With DFT (PBE), we obtain for O6Si2Sn (C222, #21) (P = 2.5 GPa) an effective mass of electrons of 0.64 m_e.
Calculations on Mg4S5Se3Zn4 (R3m, #160) with DFT (PBEsol) yield an effective mass of electrons of 0.19 m_e.